monoclinic zirconium oxide, substitutional La on the Zr site, charge +2, spin 3/2, about C1 symmetry, nucleus: Zr with 7 O at 2.01 to 2.35 Å, 7.51 Å from the atom with the most spin by PBEsol on HSE06 geometries (remark: a lower, rearranged state exists; the isotropic part is numerically unsure by about 3 MHz; the isotropic part lacks core polarization) => ⁹¹Zr Fermi contact term A_iso 3.16 MHz